First-principles data

hybrid DFT (HSE06) run on Cs5Au3Sn2 (P-4, tetragonal) finished: computed minimum direct energy gap = 0.86 eV